DFT results

Crystal	Symmetry	Functional	Result
monoclinic EuLuF₅	C2/c	r²SCAN	electron effective mass m* 0.59 m0
orthorhombic Cs₂TiPo₃	Cmcm	r²SCAN+rVV10	average Bader volume of Cs 41.8 Å³; average Bader volume of Ti 13.0 Å³; average Bader volume of Po 56.3 Å³
monoclinic Sr₆NiRu₂O₁₂	C2/m	r²SCAN+U	elastic stiffness constant C46 0.1 GPa
Mg6AgAl2	P-62m	r²SCAN	bare Drude plasma energy 5.71 eV; lowest of the three principal unscreened plasma energies 5.19 eV; lowest-energy plasmon 11.50 eV; Q_LSP (−ε′/ε″) at 633 nm 1.3; αs (opaque sample) 18 %; visible transmittance T_vis at a film thickness of 10 nm 15 %
La3Pd2Al4	C2/m	r²SCAN	La 5d electron count per atom (filled states) 2.1; occupied La 5d band centre relative to EF -2.19 eV; La 4f electron count per atom (filled states) 0.2; occupied La 4f band centre relative to EF -1.51 eV; Pd 4d electron count per atom (filled states) 9.2; occupied Pd 4d band centre relative to EF -3.18 eV
tetragonal MoFeNi₂	I4/mmm	r²SCAN	interband part of Im ε(ω) at a photon energy of 3 eV 31; interband part of Im ε(ω) at a photon energy of 5 eV 7.6
cubic Rb₄LaNp₃O₁₂	Im-3m	r²SCAN	DOS effective mass md* of the conduction band 7.3 m0; conduction band effective density of states Nc at 300 K 5e+20 per cm³; gap to the next-higher conduction band in the same spin channel 0.00 eV; mh* (DOS) 14 m0; hole effective density of states (Nv) at 300 K 1.3e+21 per cm³; valence-band separation Ev1 − Ev2 within the VBM spin channel 0.41 eV
monoclinic GaZr₂Te₄	P2/m	r²SCAN+rVV10	bare Drude plasma energy 2.82 eV; lowest of the three principal unscreened plasma energies 1.65 eV; lowest-energy plasmon 16.50 eV; αs (opaque sample) 61 %; visible transmittance T_vis at a film thickness of 10 nm 52 %; width of the hyperbolic region 0.10 eV